Simulation summary

## K₂Mn₃Br₂Cl₆ in R3̄m
r²SCAN+U+rVV10 results
volume: 27.3 Å^3/atom

## Ti4Co5Zn in P4/mmm
r2SCAN results
volume: 13.0 Å^3/atom